Calculated properties

Calculations on a-InMgZnO_x (In:Mg:Zn = 3:1:2) with DD-PBE0 (remark: a learned potential made the glass; not checked against measurements) yield a high-frequency dielectric constant of 3.78.